Al3SiCP2N [P1, No. 1]
functional: r2SCAN meta-GGA
total energy minus that of the Pm configuration in which 62% of pairs are unlike: 125.0 meV per atom